First-principles data

[r2SCAN meta-GGA] monoclinic Ca₂GaPt₂Zn₃ (Cm): formation energy from the elements = -0.70 eV/atom